DFT-PBEsol predicts that a sheet of Sc2SeTe2 (remark: doubtful) has an electron affinity of 4.79 eV.

DFT-PBE predicts that Ge2Si3C3Sn2 (space group P3m1) has an average DOS within approximately ±0.2 eV of the Fermi level of 0.111 states/eV per atom.